Q: What does r2SCAN give for oxygen vacancy with 2 incorporated hydrogen atoms near the interface of amorphous Hf₀.₅Zr₀.₅O₂ on amorphous SiO₂ (1.2 Å into the amorphous Hf0.5Zr0.5O2 from interface 1) (remark: one site in one model; a metastable level in HSE06; the passivant doesn't stay bonded at the defect; a nearby site is lower; a lower state of another sort isn't counted; its depth differs with its charge; the same calculation in HSE06 missed its lab check)?
A: The +4/+3 trap level above the valence band edge of amorphous Hf₀.₅Zr₀.₅O₂ is 3.47 eV.